DFT results

r2SCAN+U predicts that the strontium calcium iron oxide SrCaFeO4 [I4mm, tetragonal] has a magnetic polarization J of 0.53 T and a Fermi-level spin polarization of 100 %.

r²SCAN predicts that Co4In intermetallic [I4/m, tetragonal] has a magnetic polarization J of 1.24 T and a Fermi-level spin polarization of -57 %.

r2SCAN+U gives CuFeRhO4 [P4122] a magnetic polarization J of 0.62 T.

r2SCAN+U gives the strontium vanadium oxide SrV3O8 [C2/m, monoclinic] a magnetic polarization J of 0.069 T.

r²SCAN gives CsK2PuF6 [R3] a magnetic polarization J of 0.26 T.

r²SCAN gives Zr2MnCoIr2Al2 [P-4m2, tetragonal] a magnetic polarization J of 0.19 T and a Fermi-level spin polarization of 11 %.

r2SCAN+U gives the cesium uranium fluoride Cs2UF6 [Immm, orthorhombic] a magnetic polarization J of 0.12 T.

r²SCAN predicts that NiPt2Cu [P4/mmm] has a magnetic polarization J of 0.30 T and a Fermi-level spin polarization of -37 %.

r²SCAN gives triiron boride (Fe3B) [P42/n, tetragonal] a magnetic polarization J of 2.14 T and a Fermi-level spin polarization of -25 %. As measured, Fe3B (tetragonal, I-4) has a saturation magnetisation of 1.61 T (298 K).

r²SCAN predicts that BaNi5Sn2 [Immm] has a magnetic polarization J of 0.025 T and a Fermi-level spin polarization of -2 %.

r2SCAN+U predicts that the potassium barium cerium fluoride KBa2CeF8 [I-4m2, tetragonal] has a magnetic polarization J of 0.053 T.

r2SCAN+U gives the titanium niobium oxide TiNbO4 [Cmmm, orthorhombic] a magnetic polarization J of 0.17 T and a Fermi-level spin polarization of 77 %.